First-principles data

O$_2$Si (space group P2$_1$/c, monoclinic)
functional: DFT-r2SCAN
vibrational contribution to the free energy at 50 K: 105 meV per atom
vibrational contribution to the free energy at 100 K: 104 meV per atom
vibrational contribution to the free energy at 200 K: 97 meV per atom
vibrational contribution to the free energy at 298 K: 84 meV per atom
vibrational contribution to the free energy at 600 K: 18 meV per atom
vibrational contribution to the free energy at 1000 K: -119 meV per atom

bismuth iridium oxide Bi$_2$IrO$_6$ (space group Pc, monoclinic)
functional: DFT-r2SCAN
vibrational contribution to the free energy at 50 K: 56 meV per atom
vibrational contribution to the free energy at 100 K: 53 meV per atom
vibrational contribution to the free energy at 200 K: 41 meV per atom
vibrational contribution to the free energy at 298 K: 20 meV per atom
vibrational contribution to the free energy at 600 K: -83 meV per atom
vibrational contribution to the free energy at 1000 K: -275 meV per atom

grattarolaite (Fe$_3$O$_7$P) (space group R3m, rhombohedral)
functional: r²SCAN+U
vibrational contribution to the free energy at 50 K: 80 meV per atom
vibrational contribution to the free energy at 100 K: 79 meV per atom
vibrational contribution to the free energy at 200 K: 71 meV per atom
vibrational contribution to the free energy at 298 K: 57 meV per atom
vibrational contribution to the free energy at 600 K: -21 meV per atom
vibrational contribution to the free energy at 1000 K: -178 meV per atom

CdHPO3 (space group R-3)
functional: DFT-r2SCAN
vibrational contribution to the free energy at 50 K: 110 meV per atom
vibrational contribution to the free energy at 100 K: 109 meV per atom
vibrational contribution to the free energy at 200 K: 99 meV per atom
vibrational contribution to the free energy at 298 K: 83 meV per atom
vibrational contribution to the free energy at 600 K: 4 meV per atom
vibrational contribution to the free energy at 1000 K: -149 meV per atom

Ag$_2$Cu$_2$O$_6$Te (space group C2/m, monoclinic)
functional: DFT-r2SCAN
vibrational contribution to the free energy at 50 K: 59 meV per atom
vibrational contribution to the free energy at 100 K: 55 meV per atom
vibrational contribution to the free energy at 200 K: 42 meV per atom
vibrational contribution to the free energy at 298 K: 21 meV per atom
vibrational contribution to the free energy at 600 K: -82 meV per atom
vibrational contribution to the free energy at 1000 K: -274 meV per atom

Sr2CuZnO2Se2 (space group P3m1)
functional: DFT-r2SCAN
vibrational contribution to the free energy at 50 K: 36 meV per atom
vibrational contribution to the free energy at 100 K: 32 meV per atom
vibrational contribution to the free energy at 200 K: 13 meV per atom
vibrational contribution to the free energy at 298 K: -17 meV per atom
vibrational contribution to the free energy at 600 K: -148 meV per atom
vibrational contribution to the free energy at 1000 K: -381 meV per atom

C$_6$H$_4$KN$_3$O$_3$S (space group P2$_1$2$_1$2$_1$, orthorhombic)
functional: r²SCAN+rVV10
vibrational contribution to the free energy at 50 K: 165 meV per atom
vibrational contribution to the free energy at 100 K: 164 meV per atom
vibrational contribution to the free energy at 200 K: 156 meV per atom
vibrational contribution to the free energy at 298 K: 145 meV per atom
vibrational contribution to the free energy at 600 K: 85 meV per atom
vibrational contribution to the free energy at 1000 K: -35 meV per atom

copper molybdenum oxide Cu$_3$Mo$_2$O$_9$ (space group Pnma, orthorhombic)
functional: DFT-r2SCAN
vibrational contribution to the free energy at 50 K: 67 meV per atom
vibrational contribution to the free energy at 100 K: 65 meV per atom
vibrational contribution to the free energy at 200 K: 53 meV per atom
vibrational contribution to the free energy at 298 K: 33 meV per atom
vibrational contribution to the free energy at 600 K: -62 meV per atom
vibrational contribution to the free energy at 1000 K: -244 meV per atom

ClFeO$_3$Sr$_2$ (space group P4/nmm, tetragonal)
functional: r²SCAN+U
vibrational contribution to the free energy at 50 K: 48 meV per atom
vibrational contribution to the free energy at 100 K: 46 meV per atom
vibrational contribution to the free energy at 200 K: 33 meV per atom
vibrational contribution to the free energy at 298 K: 10 meV per atom
vibrational contribution to the free energy at 600 K: -98 meV per atom
vibrational contribution to the free energy at 1000 K: -298 meV per atom

nickel cobalt chromium oxide NiCoCrO$_4$ (space group P4$_1$22, tetragonal)
functional: r²SCAN+U
vibrational contribution to the free energy at 50 K: 70 meV per atom
vibrational contribution to the free energy at 100 K: 69 meV per atom
vibrational contribution to the free energy at 200 K: 62 meV per atom
vibrational contribution to the free energy at 298 K: 49 meV per atom
vibrational contribution to the free energy at 600 K: -28 meV per atom
vibrational contribution to the free energy at 1000 K: -185 meV per atom

barium copper chromium selenide BaCuCrSe$_3$ (space group P2$_1$/m, monoclinic)
functional: DFT-r2SCAN
vibrational contribution to the free energy at 50 K: 25 meV per atom
vibrational contribution to the free energy at 100 K: 20 meV per atom
vibrational contribution to the free energy at 200 K: -2 meV per atom
vibrational contribution to the free energy at 298 K: -37 meV per atom
vibrational contribution to the free energy at 600 K: -185 meV per atom
vibrational contribution to the free energy at 1000 K: -440 meV per atom

perovskite F$_3$FeNa
functional: r²SCAN+U
vibrational contribution to the free energy at 50 K: 43 meV per atom
vibrational contribution to the free energy at 100 K: 41 meV per atom
vibrational contribution to the free energy at 200 K: 27 meV per atom
vibrational contribution to the free energy at 298 K: 4 meV per atom
vibrational contribution to the free energy at 600 K: -107 meV per atom
vibrational contribution to the free energy at 1000 K: -314 meV per atom

hafnium palladium arsenide HfPdAs (space group P-62m, hexagonal)
functional: DFT-r2SCAN
vibrational contribution to the free energy at 50 K: 24 meV per atom
vibrational contribution to the free energy at 100 K: 18 meV per atom
vibrational contribution to the free energy at 200 K: -6 meV per atom
vibrational contribution to the free energy at 298 K: -42 meV per atom
vibrational contribution to the free energy at 600 K: -196 meV per atom
vibrational contribution to the free energy at 1000 K: -459 meV per atom

calcium hafnium molybdenum oxide Ca$_2$HfMoO$_6$ (space group P2$_1$/c, monoclinic)
functional: r²SCAN+U
vibrational contribution to the free energy at 50 K: 61 meV per atom
vibrational contribution to the free energy at 100 K: 60 meV per atom
vibrational contribution to the free energy at 200 K: 51 meV per atom
vibrational contribution to the free energy at 298 K: 34 meV per atom
vibrational contribution to the free energy at 600 K: -55 meV per atom
vibrational contribution to the free energy at 1000 K: -230 meV per atom

SrGeF (space group R-3m)
functional: DFT-r2SCAN
vibrational contribution to the free energy at 50 K: 32 meV per atom
vibrational contribution to the free energy at 100 K: 28 meV per atom
vibrational contribution to the free energy at 200 K: 10 meV per atom
vibrational contribution to the free energy at 298 K: -19 meV per atom
vibrational contribution to the free energy at 600 K: -150 meV per atom
vibrational contribution to the free energy at 1000 K: -383 meV per atom

scheelite-type erbium orthovanadate
functional: DFT-r2SCAN
vibrational contribution to the free energy at 50 K: 72 meV per atom
vibrational contribution to the free energy at 100 K: 71 meV per atom
vibrational contribution to the free energy at 200 K: 62 meV per atom
vibrational contribution to the free energy at 298 K: 46 meV per atom
vibrational contribution to the free energy at 600 K: -38 meV per atom
vibrational contribution to the free energy at 1000 K: -203 meV per atom

CO$_8$Rb$_3$V (space group Cm, monoclinic)
functional: DFT-r2SCAN
vibrational contribution to the free energy at 50 K: 74 meV per atom
vibrational contribution to the free energy at 100 K: 70 meV per atom
vibrational contribution to the free energy at 200 K: 55 meV per atom
vibrational contribution to the free energy at 298 K: 32 meV per atom
vibrational contribution to the free energy at 600 K: -73 meV per atom
vibrational contribution to the free energy at 1000 K: -265 meV per atom

strontium silver scandium selenide SrAgScSe$_3$ (space group P2$_1$/m, monoclinic)
functional: DFT-r2SCAN
vibrational contribution to the free energy at 50 K: 23 meV per atom
vibrational contribution to the free energy at 100 K: 18 meV per atom
vibrational contribution to the free energy at 200 K: -7 meV per atom
vibrational contribution to the free energy at 298 K: -43 meV per atom
vibrational contribution to the free energy at 600 K: -197 meV per atom
vibrational contribution to the free energy at 1000 K: -461 meV per atom

zinc indium tin oxide ZnIn$_2$SnO$_6$ (space group R3, rhombohedral)
functional: DFT-r2SCAN
vibrational contribution to the free energy at 50 K: 62 meV per atom
vibrational contribution to the free energy at 100 K: 60 meV per atom
vibrational contribution to the free energy at 200 K: 51 meV per atom
vibrational contribution to the free energy at 298 K: 33 meV per atom
vibrational contribution to the free energy at 600 K: -56 meV per atom
vibrational contribution to the free energy at 1000 K: -232 meV per atom

gold niobium telluride Au$_3$NbTe$_4$ (space group P-43m, cubic)
functional: r²SCAN+rVV10
vibrational contribution to the free energy at 50 K: 19 meV per atom
vibrational contribution to the free energy at 100 K: 11 meV per atom
vibrational contribution to the free energy at 200 K: -19 meV per atom
vibrational contribution to the free energy at 298 K: -61 meV per atom
vibrational contribution to the free energy at 600 K: -233 meV per atom
vibrational contribution to the free energy at 1000 K: -521 meV per atom

Zr8C5N3 (space group R-3m)
functional: DFT-r2SCAN
vibrational contribution to the free energy at 50 K: 66 meV per atom
vibrational contribution to the free energy at 100 K: 66 meV per atom
vibrational contribution to the free energy at 200 K: 58 meV per atom
vibrational contribution to the free energy at 298 K: 44 meV per atom
vibrational contribution to the free energy at 600 K: -38 meV per atom
vibrational contribution to the free energy at 1000 K: -201 meV per atom

sodium uranium molybdenum oxide Na$_4$UMo$_4$O$_{16}$ (space group I4$_1$/a, tetragonal)
functional: r²SCAN+U
vibrational contribution to the free energy at 50 K: 66 meV per atom
vibrational contribution to the free energy at 100 K: 63 meV per atom
vibrational contribution to the free energy at 200 K: 51 meV per atom
vibrational contribution to the free energy at 298 K: 32 meV per atom
vibrational contribution to the free energy at 600 K: -65 meV per atom
vibrational contribution to the free energy at 1000 K: -248 meV per atom

lanthanum molybdenum oxide La$_2$MoO$_6$ (space group P2$_1$/c, monoclinic)
functional: DFT-r2SCAN
vibrational contribution to the free energy at 50 K: 59 meV per atom
vibrational contribution to the free energy at 100 K: 57 meV per atom
vibrational contribution to the free energy at 200 K: 45 meV per atom
vibrational contribution to the free energy at 298 K: 25 meV per atom
vibrational contribution to the free energy at 600 K: -74 meV per atom
vibrational contribution to the free energy at 1000 K: -260 meV per atom

hexagonal Dy(OH)3 (space group P63/m)
functional: DFT-r2SCAN
vibrational contribution to the free energy at 50 K: 164 meV per atom
vibrational contribution to the free energy at 100 K: 163 meV per atom
vibrational contribution to the free energy at 200 K: 156 meV per atom
vibrational contribution to the free energy at 298 K: 144 meV per atom
vibrational contribution to the free energy at 600 K: 75 meV per atom
vibrational contribution to the free energy at 1000 K: -62 meV per atom

PRhSe (space group P2$_1$3, cubic)
functional: DFT-r2SCAN
vibrational contribution to the free energy at 50 K: 47 meV per atom
vibrational contribution to the free energy at 100 K: 45 meV per atom
vibrational contribution to the free energy at 200 K: 35 meV per atom
vibrational contribution to the free energy at 298 K: 15 meV per atom
vibrational contribution to the free energy at 600 K: -87 meV per atom
vibrational contribution to the free energy at 1000 K: -280 meV per atom

lanthanum yttrium scandium selenide La$_2$YScSe$_6$ (space group P2$_1$/c, monoclinic)
functional: r²SCAN+rVV10
vibrational contribution to the free energy at 50 K: 24 meV per atom
vibrational contribution to the free energy at 100 K: 19 meV per atom
vibrational contribution to the free energy at 200 K: -5 meV per atom
vibrational contribution to the free energy at 298 K: -41 meV per atom
vibrational contribution to the free energy at 600 K: -193 meV per atom
vibrational contribution to the free energy at 1000 K: -455 meV per atom

spinel Cr$_2$MgS$_4$
functional: DFT-r2SCAN
vibrational contribution to the free energy at 50 K: 48 meV per atom
vibrational contribution to the free energy at 100 K: 46 meV per atom
vibrational contribution to the free energy at 200 K: 36 meV per atom
vibrational contribution to the free energy at 298 K: 16 meV per atom
vibrational contribution to the free energy at 600 K: -84 meV per atom
vibrational contribution to the free energy at 1000 K: -275 meV per atom

Br$_3$CEu$_2$LiN$_2$ (space group Fd-3m, cubic)
functional: DFT-r2SCAN
vibrational contribution to the free energy at 50 K: 53 meV per atom
vibrational contribution to the free energy at 100 K: 48 meV per atom
vibrational contribution to the free energy at 200 K: 26 meV per atom
vibrational contribution to the free energy at 298 K: -6 meV per atom
vibrational contribution to the free energy at 600 K: -142 meV per atom
vibrational contribution to the free energy at 1000 K: -378 meV per atom

platinum titanium oxide PtTiO$_4$ (space group I4$_1$md, tetragonal)
functional: DFT-r2SCAN
vibrational contribution to the free energy at 50 K: 74 meV per atom
vibrational contribution to the free energy at 100 K: 73 meV per atom
vibrational contribution to the free energy at 200 K: 66 meV per atom
vibrational contribution to the free energy at 298 K: 52 meV per atom
vibrational contribution to the free energy at 600 K: -25 meV per atom
vibrational contribution to the free energy at 1000 K: -181 meV per atom

yttrium copper hafnium sulfide YCuHfS$_4$ (space group Imma, orthorhombic)
functional: DFT-r2SCAN
vibrational contribution to the free energy at 50 K: 36 meV per atom
vibrational contribution to the free energy at 100 K: 32 meV per atom
vibrational contribution to the free energy at 200 K: 15 meV per atom
vibrational contribution to the free energy at 298 K: -12 meV per atom
vibrational contribution to the free energy at 600 K: -138 meV per atom
vibrational contribution to the free energy at 1000 K: -364 meV per atom

barium iron uranium oxide Ba$_2$FeUO$_6$ (space group Fm-3m, cubic)
functional: r²SCAN+U
vibrational contribution to the free energy at 50 K: 49 meV per atom
vibrational contribution to the free energy at 100 K: 46 meV per atom
vibrational contribution to the free energy at 200 K: 33 meV per atom
vibrational contribution to the free energy at 298 K: 10 meV per atom
vibrational contribution to the free energy at 600 K: -99 meV per atom
vibrational contribution to the free energy at 1000 K: -301 meV per atom

GaNO$_2$Zn$_2$ (space group Cmc2$_1$, orthorhombic)
functional: DFT-r2SCAN
vibrational contribution to the free energy at 50 K: 65 meV per atom
vibrational contribution to the free energy at 100 K: 63 meV per atom
vibrational contribution to the free energy at 200 K: 54 meV per atom
vibrational contribution to the free energy at 298 K: 37 meV per atom
vibrational contribution to the free energy at 600 K: -52 meV per atom
vibrational contribution to the free energy at 1000 K: -224 meV per atom